With r2SCAN with semicore states, we obtain for a Ga atom (bonded to 4 O at 1.82 to 1.93 Å) in a-InGaZnO₄ model prepared by cooling at 3 K/ps (quenched, defect-free, sample ID 4) (remark: such values missed their lab check; a learned potential made the glass; the sign means little, as η is near 1) a NQCC C_Q for Ga-71 of 12.3 MHz.